DFT results

Task: estimate the DFT (r2SCAN) result for I on Si's site in diamond cubic Si (space group Fd-3m) (charge +2, 1 unpaired electron).
Answer: distance between I and its nearest Si neighbour 2.75 Å, radial force constant of the shortest I–Si pair 1.4 eV/Å², d(I–Si) for the 2nd–4th nearest Si atoms 2.82 Å and radial force constant k<sub>r</sub> between I and each of the 2nd to 4th closest neighbouring Si atoms 0.4 eV/Å²